First-principles data

Nb_5/β-Si3N4(10-10) with surface NH2 and NH densities of 4.5 and 4.5 nm⁻², respectively (lowest flat-lying form) was studied in r2SCAN+rVV10 (remark: the flat form isn't level), where its shortest Nb-Nb internuclear distance in the cluster equals 2.20 Å, its shortest adsorbate–H(surface) distance equals 1.96 Å, its net Bader charge of the cluster equals 0.54 e, its net Hirshfeld spin moment of the cluster equals 1.1 μ_B and its energy to detach the cluster from the support with its shape held frozen (positive if bound) equals 3.90 eV.